Calculated properties

| Compound | Case | Functional | Result |
|---|---|---|---|
| initially bare Cu(111), then modified (added Br: 6.1 per nm²) | recoil ejection of Br from the surface, kick along the outward normal to the Br atom, which has 3 Br-Cu bonds to the surface and is outermost, 0.66 nm² cell at 0 K, one trajectory after a recoil of 3.639 eV | r2SCAN molecular dynamics | kinetic energy of the bromine atom's motion normal to the surface at 17.52 fs into the trajectory 3.09 eV; kinetic energy of the bromine atom's motion normal to the surface at 38.69 fs into the trajectory 2.19 eV; kinetic energy of the bromine atom's motion normal to the surface at 64.34 fs into the trajectory 1.43 eV; kinetic energy of the bromine atom's motion normal to the surface at 90.43 fs into the trajectory 0.99 eV; kinetic energy of the bromine atom's motion normal to the surface at 126.15 fs into the trajectory 0.70 eV |
| (2×1)-reconstructed Si(100) surface with one H per dimer atom, of which 3.4 per nm² are then replaced with Br | recoil ejection of Br from the surface, kick along the outward normal to the Br atom, which has 1 Br-Si bond to the surface and is outermost, 1.18 nm² cell at 0 K, one trajectory after a recoil of 5.018 eV | r2SCAN molecular dynamics | kinetic energy of the bromine atom's motion normal to the surface at 16.19 fs into the trajectory 4.18 eV; kinetic energy of the bromine atom's motion normal to the surface at 31.59 fs into the trajectory 3.14 eV; kinetic energy of the bromine atom's motion normal to the surface at 53.59 fs into the trajectory 2.00 eV; kinetic energy of the bromine atom's motion normal to the surface at 77.79 fs into the trajectory 1.19 eV; kinetic energy of the bromine atom's motion normal to the surface at 110.79 fs into the trajectory 0.75 eV |